Computed values

formula & space group & case & theory & remark & result \\
\hline
short-circuited Ru(0001)/Pca2_1-Hf0.5Zr0.5O2(111)/Ru(0001) heterostructure & - & 6 cation planes thick, ordered alloy, hcp Ru strained to fit the film, abrupt single-domain model, polarization counted from cubic fluorite, with Nb in place of the metal of the electrode's first plane at its top interface, polarized toward the top interface, planes counted from the interface that the polarization points away from & r2SCAN+rVV10 & not checked against measurements; the film became distorted at an interface & DOS at the Fermi level in cation layer 1 0.088 per eV per cation; DOS at the Fermi level in cation layer 2 0.0052 per eV per cation; DOS at the Fermi level in cation layer 3 0.00029 per eV per cation; DOS at the Fermi level in cation layer 4 0.00038 per eV per cation; DOS at the Fermi level in cation layer 5 0.0084 per eV per cation; DOS at the Fermi level in cation layer 6 0.15 per eV per cation \\
bare Pd(111) surface & - & Hf atom (bonded to 3 N and 5 C) of intact adsorbed HfCp(NMe2)3, surface coverage 0.95 nm⁻² & r2SCAN ΔSCF on r2SCAN+rVV10 geometries & not checked against measurements; less sure for a transition metal in a compound & core-level Hf 4f7/2 binding-energy shift (relative to Hf bonded to 3 N and 5 C in gaseous HfCp(NMe2)3, after adding the adsorbate-free surface's work function) 0.88 eV; initial-state part of the Hf 4f7/2 shift (relative to Hf bonded to 3 N and 5 C in gaseous HfCp(NMe2)3, after adding the adsorbate-free surface's work function) 3.13 eV; final-state (screening) part of the Hf 4f7/2 shift (relative to Hf bonded to 3 N and 5 C in gaseous HfCp(NMe2)3, after adding the adsorbate-free surface's work function) -2.25 eV \\
planar-constrained hexagonal h-GaN with 25% of the cations replaced by Cr & - & stress-free, Ga36Cr12N48 SQS supercell, one configuration & DFT (PBEsol) & not checked against measurements; a structure has almost no gap, so the k-mesh may be too coarse; an electronic state is unsure & energy above the wurtzite phase 286.4 meV per formula unit \\
a-In–Ga–Zn–O with cation ratio In:Ga:Zn = 3:1:1 & - & O atom (bonded to 3 In; 2.93 Å from the defect) at an O vacancy with one H 3.9 Å away (charge +1; as H on metal; the missing O was bonded to 1 In and 3 Zn; the metals nearest to the vacant site are Zn at 2.0 Å, Zn at 2.1 Å, Zn at 2.4 Å, In at 2.5 Å and In at 3.0 Å) & HSE06 on r2SCAN geometries & such values missed their lab check; a learned potential made the glass & C_Q(¹⁷O) 5.05 MHz \\
a bilayer of GaSe-type GaInSe2 (Se-In-Ga-Se from the bottom) on ZrSe2 midway between AbC AccA and AbC BaaB stacking & - & sites lettered from the bottom, anions in capitals, strained to a common lattice & optB86b-vdW & not checked against measurements; sensitive to the choice of valence shells & energy relative to AbC AccA stacking 21.90 meV per unit cell; vertical distance between the nearest atomic planes of adjacent layers 3.180 Å \\
amorphous indium-zinc oxide (2:1 In:Zn) & - & 11 non-hydroxyl O atoms (those within 4 Å of the defect) at interstitial H (charge +1; as a hydroxyl; nearest metals In at 2.5 Å, In at 2.6 Å, Zn at 2.7 Å, In at 2.8 Å and Zn at 2.9 Å) & r2SCAN meta-GGA & not checked against measurements; a learned potential made the glass; without the cell's charged background, about 0.2 eV higher per unit of positive charge & initial-state ⟨E_B(defect) − E_B(no defect)⟩ for the O 1s level of the same atoms 0.03 eV \\
tetragonal P4mm PbZr0.5Ti0.5O3(001) ferroelectric capacitor with Pd(001) electrodes under short-circuit boundary conditions & - & 17 cation planes thick, ending in (Zr,Ti)O2, ordered alloy, fcc Pd strained to fit the film, abrupt single-domain model, at the interface that the polarization points toward & r2SCAN+rVV10 & not checked against measurements & area-normalised count of contacts from film oxygen to electrode palladium 12.6 per nm²; shortest contact distance between film O and electrode Pd atoms 2.38 Å; average length of interfacial contacts between O atoms of the film and Pd atoms of the electrode 2.38 Å; area-normalised count of contacts from film zirconium to electrode palladium 12.6 per nm²; shortest contact distance between film Zr and electrode Pd atoms 2.84 Å; average length of interfacial contacts between Zr atoms of the film and Pd atoms of the electrode 2.84 Å \\
substitutional Zr on the Ta site 0.9 Å below the N-terminated ε-TaN(10-11) surface & - & - & r2SCAN+rVV10 on rescaled rev-vdW-DF2 geometries & the same calculation in rev-vdW-DF2 missed its lab check on pure metals & substitution energy E_sub (Zr on the Ta site, elemental solid reference states) -1.11 eV; energy change on moving the impurity to this site from an equivalent site 3.3 Å below the surface -0.52 eV \\
free-standing HfO2 slab (parent phase: polar orthorhombic Pca21, orientation: (010), cation layers: 6) & - & polar axis c, 2×1 cell, bare, doped with 2 Gd for Hf and 1 O vacancy per 53 Å² cell, dopants in the second cation layer at the face with the higher vacuum level before doping & LDA on r2SCAN+rVV10 geometries & not checked against measurements & doping reaction energy (reactant: bixbyite Gd2O3, by-product: monoclinic HfO2) -0.342 eV per Gd; vacuum-level offset relative to its undoped value (high-E_vac face minus low-E_vac face, labelled prior to doping) -0.41 eV \\
CH3C(CH2)N(ads) → CH3C(CH)N(ads) + H(ads) on NiSi(010) (Ni/Si termination, b < a < c) & - & - & harmonic transition-state theory on rev-vdW-DF2 & this method missed its lab check on barriers & log10 of the rate constant of the forward reaction in s⁻¹ at 200 °C 2.3; log10 of the rate constant of the forward reaction in s⁻¹ at 300 °C 4.3; log10 of the rate constant of the forward reaction in s⁻¹ at 400 °C 5.6; log10 of the reverse rate coefficient in s⁻¹ per surface site at 300 °C, for unit coverages of the reacting species 4.8 \\
bare W(110) & - & surface W atom (bonded to 10 W, and to Cl of the adsorbate; level with the adsorbate-free surface's top heavy atom; one of 3 alike) beside the adsorbed product of the step SiCl4 → SiCl3* + Cl*, coverage 0.88 per nm² & r2SCAN ΔSCF on r2SCAN+rVV10 geometries & its lab check passed, but had no case like this; the product may have lower forms & W 4f7/2 core-level binding energy relative to E_F (calibrated against one experimental peak) 31.25 eV; E_B(W 4f7/2) − E_B(substrate W 4f7/2) -0.14 eV; initial-state contribution to the W 4f7/2 core-level shift relative to the substrate peak 0.05 eV; W 4f7/2 XPS shift due to final-state effects, measured from the substrate's own peak -0.19 eV \\
the aqueous oxidation of the Al-P bond of AlCl2(H2O)-PH2 (a cluster model of AlP) by H2O2 & - & 3 further explicit waters, etchant at 1 mol/L, multistep oxidation & ωB97M-V/C-PCM//B3LYP-D4 & this method missed its lab check; includes the metal's uptake of water; the metal may hold too few waters & ΔG(separated reactants → Int3, 25 °C) with the bond unbroken and a new metal-bound group other than H₂O -70.9 kJ mol⁻¹; Gibbs energy ΔG of the post-reactive complex relative to the reactants at infinite separation (25 °C) -466.6 kJ mol⁻¹ \\
hydroxylated α-Al2O3(0001) with 15.3 bridging OH/nm² & - & reaction O-AlMe(OiPr)* + O3 → O-Al(OiPr)(OOOMe)* (oxidant's insertion; following O-H* + AlMe2(OiPr) → O-AlMe(OiPr)* + CH4; the grafted Al is bonded to one O and one OH of the surface), slab model with a 1.37 nm² lateral cell & RPBE//r2SCAN+rVV10 & not checked against measurements & ΔE_ads before reaction (negative if bound) 0.03 eV \\
one excess Ti atom in amorphous Si-rich silicon nitride (SiN) hydrogenated to 13 at.% H & - & charge state +1, E_F at midgap, averaged over the lowest-energy site of each cell & HSE06 on r2SCAN geometries & not checked against measurements; the glass is a bond-switching model & insertion energy relative to an isolated Ti atom -3.80 eV \\
clean RuO2(110) & - & ordered monolayer of the carboxylic acid C13H26O2 (R-COOH → RCOO* + H*, R = dodecyl, H* on a surface anion), Γ = 5.1 molecules nm⁻², 2/cell & optB88-vdW on rev-vdW-DF2 geometries & not checked against measurements; r2SCAN+rVV10's magnetism here may be an artefact; not every molecule is bonded to the surface; protons moved, so the layer isn't quite the equation's product; without spin, though the layer may be magnetic & average reaction energy per adsorbate (uncoated surface and gas as reference, negative = favourable) -3.26 eV \\
reaction C2* → 2 C* on Al/Cu-terminated θ-CuAl2(101) & - & - & harmonic transition-state theory on optB88-vdW//rev-vdW-DF2 & the same calculation in rev-vdW-DF2 missed its lab check on barriers; the surface itself rearranges & log10 of the rate constant of the forward reaction in s⁻¹ at 200 °C -2.4; log10 of the rate constant of the forward reaction in s⁻¹ at 300 °C 0.3; log10 of the rate constant of the forward reaction in s⁻¹ at 400 °C 2.1; log10 of the reverse rate coefficient in s⁻¹ per surface site at 300 °C, for unit coverages of the reacting species 1.8 \\
step HCl* + O* → OH* + Cl* on Ru(0001) with a preadsorbed O coverage of 9.8 nm⁻² & - & slab area 1.02 × 10⁻¹⁴ cm² per cell & rev-vdW-DF2 & not checked against measurements & energy change of the surface reaction, each species adsorbed on its own -0.69 eV \\
wurtzite GaN & P63mc & Ca on Ga's site next to F on N's site, charge 0, spin 1/2, about C1 symmetry, nucleus: Ca with 1 F at 2.18 Å and 3 N at 2.21 to 2.24 Å, part of the defect, 3.12 Å from the atom with the most spin & PBEsol on HSE06 geometries & this charge is never the stable one & quadrupole coupling constant e²qQ/h of ⁴³Ca -1.98 MHz; integrated spin magnetization in the atom's Voronoi volume 0.069 electrons \\
the gas-phase ligand exchange InH(CH3)2 + SiH4 → InH2(CH3) + SiH3CH3 & - & - & ωB97M-V//ωB97X-D3(BJ) & not checked against measurements & activation enthalpy ΔH‡ at 298 K for the singlet pathway from isolated reactants 124.3 kJ mol⁻¹ \\
α-quartz germanium dioxide & P3121, #152 & Si_Ge–Al_Ge complex, charge 0, spin 1/2, about C1 symmetry, nucleus: Si with 4 O at 1.60 to 1.63 Å, part of the defect, 3.48 Å from the atom with the most spin & HSE06 hybrid DFT & HSE06, which gave the structure, may spread the hole too far; the isotropic part lacks core polarization & ²⁹Si isotropic hf coupling (A_xx + A_yy + A_zz)/3 1.60 MHz; axial spin-dipolar term b of the ²⁹Si A-tensor (A∥ = a_iso + 2b) -0.34 MHz \\
SiH3CH3* → SiH2CH3* + H* on Co/Si-terminated CoSi(100) with 2.6 acac per nm² & - & 1.56 nm² cell, acac: acetylacetonate & r2SCAN+rVV10//rev-vdW-DF2 & not checked against measurements; the slab's lower magnetic state isn't used & energy change of the surface reaction, each species adsorbed on its own -0.07 eV \\
nickel & Fm-3m, #225 & unsupported 2.94-nm-thick nanosheet with (100) faces, made, conduction along [011] at 300 K, 17 atomic planes thick & RPBE on rescaled PBEsol geometries & not checked against measurements & ballistic conductance per unit width 59.4 G₀/nm; Sharvin conductance per unit area 1.52 ×10¹⁵ S/m²; ballistic G/A as a fraction of the bulk value 0.875; σ/σ_bulk in the constant relaxation time approximation with τ = τ_bulk 0.833; percentage of ballistic conductance carried by majority-spin electrons 32 % \\
gaseous SeMe(tBu) & - & name: (tert-butyl)(methyl)selenium & r2SCAN-D4//ωB97X-D3(BJ) & not checked against measurements; the ion is at best metastable & AEA to a weakly bound anionic complex of fragments -0.27 eV; VDE (fragmented anion, loosely held together) 1.80 eV \\
N vacancy with 2 F atoms added near the interface between HfO2 and GaN(0001) & - & Ga-face GaN(0001)/HfO2, interface no. 1, 1.5 Å on the GaN side & r2SCAN meta-GGA & one site in one model; a metastable level in HSE06; the same calculation in HSE06 missed its lab check & trap energy E_T − E_V for the 0/-1 transition, with respect to the GaN valence band 2.25 eV \\
hydroxylated α-cristobalite SiO2(101) with 4.9 single silanols per nm² & - & reaction O-SiMe3* + Ta(NMe2)5 → O-Ta(NMe2)4* + SiMe3(NMe2) (inhibitor's displacement; following O-H* + SiMe3(NMe2) → O-SiMe3* + HNMe2; the grafted Si is bonded to one O of the surface), slab model with a 1.63 nm² lateral cell & HSE06-D3(BJ)//r2SCAN+rVV10 & not checked against measurements; a lower path may exist; the saddle covers only part of the step & forward reaction barrier from the adsorbed state 3.02 eV; E_TS relative to separated reactants 1.96 eV; barrier for the back reaction of the adsorbed products 2.75 eV; effective energy barrier including the desorption step (largest climb from any state to any later state) 3.02 eV \\
the gas-phase dissociation MgCp(SiH3) → Mg(SiH3) + Cp & - & - & PBE0-D3(BJ)//ωB97X-D3(BJ) & not checked against measurements & energy required to break the bond at T = 0 K 3.51 eV \\
cubic diamond (carbon) & - & point defect Si_C, charge-neutral & PBEsol (partly with r2SCAN force constants) + T-matrix & not checked against measurements & lowest phonon resonance frequency (sharp or broad resonance) in the scattering phase shifts 14 THz \\
Si-Si cleavage reaction between F⁻(aq) and the SiH(SiH3)2-SiH3 cluster model of silicon & - & no further explicit waters, etchant at 1 mol/L, associative path & DLPNO-CCSD(T)/CBS//B3LYP-D4 plus ωB97M-V/SMD solvation & this method missed its lab check; the change with temperature is unreliable; rough, as its top isn't a saddle; with so few waters the barrier may be far off & log10 of the Eyring rate constant per bond (s⁻¹) at 80 °C and 1 M etchant 3.7 \\
[Ge(C2H5NO2)(OH)(H2O)]⁺ in aqueous solution & - & trigonal pyramidal, singlet, ligand bound by 1 carboxyl O, protonated at amine N; ligand, in any protonation state: glycinate & ωB97M-V/SMD//B3LYP-D4 with no outer waters & - & HOMO level -9.562 eV; LUMO eigenvalue (state may have diffuse character) 0.904 eV; continuum solvation free energy ΔG_solv -336.6 kJ mol⁻¹; μ about the COM 13.37 D \\
w-Al0.75Sc0.25N with 2.08% of the anion sites occupied by C and 2.08% by O & - & fully relaxed, one Al36Sc12CN46O SQS, lowest unconstrained polarization switching pathway found for 48 f.u. & HSE06 on r2SCAN+rVV10 geometries & not checked against measurements & polarization reversal barrier 65.7 meV per formula unit \\
reaction of HF2⁻(aq) with the low-k SiOCH model cluster Si(OH)3-CH3 that cleaves the Si–C bond & - & with 6 extra explicit water molecules and 1 M etchant, via an associative route other than the lowest route identified & r2SCAN-D4/SMD//B3LYP-D4 & this method missed its lab check & maximum Gibbs energy rise from the reactants or any minimum to a later transition state at 25 °C 143.6 kJ mol⁻¹ \\
N_3≡Mg configuration, Mg substituting for the dangling-bond Ga, near the interface of Si3N4 on the polar Al0.25Ga0.75N faces & - & 0.6 Å into Al0.25Ga0.75N from its metal-face (0001) plane, which forms interface 1 with Si3N4 & HISS & one site in one model; a hybrid's energy for a metal is a doubtful reference; not checked against measurements & passivation reaction energy (negative if exothermic) exchanging atoms with hcp Mg and α-Ga (Fermi level at mid-gap of Al0.25Ga0.75N) -0.82 eV \\